Computed values

r2SCAN with half a core hole gives an O atom (neighbours Ga at 1.83 Å (which has 4 O), Zn at 2.07 Å (4 O), In at 2.19 Å (5 O), In at 2.40 Å (6 O)) in a-InGaZnO4 obtained at a quenching rate of 270 K ps⁻¹ (no defects, quench no. 2, restructured to lower energy, spectral broadening 1 eV, energy calibration based on the experimental peak position of ZnO) (remark: such values missed their lab check; a learned potential made the glass) an oxygen K-edge XAS onset (0.25 Mb cross-section threshold) of 532.00 eV, a spectral centroid E_c of the oxygen K-edge absorption in the range 528 to 548 eV of 538.78 eV, an O K-edge XAS peak position (1st of 3 peaks) of 534.1 eV, an O K-edge NEXAFS peak energy (2nd peak out of 3) of 537.7 eV and an O K-edge absorption peak energy (3rd of 3 peaks) of 539.1 eV.